First-principles data

- rutile hafnia (P4₂/mnm), pressure: 12 GPa: GGA-PBE volumetric change -4.972 %
- SbBP2 (P3m1), at 3 GPa: rev-vdW-DF2 volumetric change -8.348 %